Formula  Symmetry  System  Method  Result
VCrIr6  P-6m2  neutral antisite vanadium on the Ir sublattice (site 1 of 2), periodic cell with 24 atoms  DFT (LDA)  electronic DOS in a window of about ±0.4 eV centered on the Fermi energy 0.737 states/eV per atom
CaCu2Zn9  P6/mmm  -  r2SCAN+D3(BJ)  electronic DOS in a window of about ±0.4 eV centered on the Fermi energy 0.235 states/eV per atom
pentlandite-type FeCo8S8  -  Co_S^× defect (5-fold site), periodic cell with 34 atoms  DFT-PBEsol  electronic DOS in a window of about ±0.4 eV centered on the Fermi energy 0.668 states/eV per atom; spin polarization around the Fermi energy -1.85 %; total spin moment m_s of the cell 3.685 μB; largest atomic spin magnetic moment 1.935 μB
Hf3N  R-3c  Ti_Hf defect, 1/24 substitution  optB88-vdW  electronic DOS in a window of about ±0.4 eV centered on the Fermi energy 0.676 states/eV per atom
Pd5HgSe  P4/mmm  V_Pd^× defect (12-fold site), periodic cell with 28 atoms  DFT-PBEsol  electronic DOS in a window of about ±0.4 eV centered on the Fermi energy 0.395 states/eV per atom
YPd2Zn4  P4_2/mnm  V_Zn^× defect, periodic cell with 28 atoms  DFT-r2SCAN  electronic DOS in a window of about ±0.4 eV centered on the Fermi energy 0.384 states/eV per atom
Ca4Cu  P-1  -  DFT-HSE06  electronic DOS in a window of about ±0.4 eV centered on the Fermi energy 0.728 states/eV per atom
Sn2GeSi  Pm  Sb substituting for Sn (site 4 of 6), 1 in 12  DFT-PBEsol  electronic DOS in a window of about ±0.4 eV centered on the Fermi energy 0.189 states/eV per atom
CaMg8Rh4  C2/m  V_Rh^× defect, periodic cell with 26 atoms  r2SCAN+D3(BJ)  electronic DOS in a window of about ±0.4 eV centered on the Fermi energy 0.452 states/eV per atom
Hf2Ta2V3C7  R-3m  Zr_Ta defect, doped with 16.7% zirconium  r2SCAN+SOC  electronic DOS in a window of about ±0.4 eV centered on the Fermi energy 0.391 states/eV per atom
Y6Ir3Co2NiZn3  Imm2  -  DFT-PBEsol  electronic DOS in a window of about ±0.4 eV centered on the Fermi energy 0.691 states/eV per atom; Y2IrCoZn–Y2IrNiZn mixing energy (Imm2 endmembers as reference) 0.433 meV/atom
YZr2Ga9  P4/mmm  Nb substituting for Zr, 1 in 4  r2SCAN+D3(BJ)  electronic DOS in a window of about ±0.4 eV centered on the Fermi energy 0.378 states/eV per atom
BaMg2PtAu  I4mm  C_i^× defect, periodic cell with 25 atoms  r2SCAN+D3(BJ)-ATM  electronic DOS in a window of about ±0.4 eV centered on the Fermi energy 0.385 states/eV per atom
Ti2Ru3Ir3Al4  Imm2  neutral Al-on-Ru antisite (site 2 of 3), 24-atom cell  rev-vdW-DF2  electronic DOS in a window of about ±0.4 eV centered on the Fermi energy 0.213 states/eV per atom
cobalt (Co)  Fm-3m  Sc_Co defect, 1/27 substitution  DFT (LDA)  electronic DOS in a window of about ±0.4 eV centered on the Fermi energy 1.273 states/eV per atom; spin polarization around the Fermi energy -45.95 %; largest atomic spin magnetic moment 1.564 μB
Y2IrNi  Fm-3m  Ca_Y defect, 1/16 substitution  HISS  electronic DOS in a window of about ±0.4 eV centered on the Fermi energy 0.386 states/eV per atom
TiTaNbRh  F-43m  -  DFT-PBEsol  electronic DOS in a window of about ±0.4 eV centered on the Fermi energy 0.848 states/eV per atom
Bi3Se4  R-3m  S_Se defect (6-fold site), 1/16 substitution  r2SCAN+D3(BJ)  electronic DOS in a window of about ±0.4 eV centered on the Fermi energy 0.351 states/eV per atom
Ni6ZnSn  P-6m2  -  DFT-PBEsol  electronic DOS in a window of about ±0.4 eV centered on the Fermi energy 1.134 states/eV per atom; spin polarization around the Fermi energy -18.06 %; largest atomic spin magnetic moment 0.178 μB
Ta2NbWIr  Fmm2  -  HSEsol+SOC  electronic DOS in a window of about ±0.4 eV centered on the Fermi energy 0.457 states/eV per atom
Au6Zn8Ga  R-3  -  DFT-PBEsol  electronic DOS in a window of about ±0.4 eV centered on the Fermi energy 0.264 states/eV per atom; G_H 26.73 GPa; isotropic Young's modulus in the Voigt–Reuss–Hill (VRH) scheme 74.41 GPa; elastic stiffness constant C11 149.0 GPa; elastic stiffness constant C12 99.44 GPa; elastic stiffness constant C13 89.89 GPa
LaPdGa  P-6m2  Al_Ga defect, 1/12 substitution  DFT-HSE06  electronic DOS in a window of about ±0.4 eV centered on the Fermi energy 0.620 states/eV per atom
Ba6RhSb2  P31m  V_Ba^× defect (12-fold site), periodic cell with 27 atoms  DFT-HSE06  electronic DOS in a window of about ±0.4 eV centered on the Fermi energy 0.601 states/eV per atom
Sc3ZnGa2  P4/mmm  Ga_Zn^× defect, periodic cell with 24 atoms  DFT-PBEsol  electronic DOS in a window of about ±0.4 eV centered on the Fermi energy 0.552 states/eV per atom